First-principles data

- Ti4N3 (space group Cmmm), (010) facet, top layer Ti2N, then Ti2N2: DFT (r2SCAN) work function Φ 3.6 eV
- Ca5Pt3 (space group I4/mcm), (110) facet, top layer Ca2Pt2, then 2 Ca: DFT (r2SCAN) work function Φ 3.3 eV
- BaScPd2Ga2 (space group P-3m1), (10-10) facet, top layer PdGa, then BaSc: DFT (r2SCAN) work function Φ 3.8 eV
- AuSnAs (space group C2), (110) surface, ending in half a plane of Sn over As: r2SCAN+rVV10 work function Φ 4.6 eV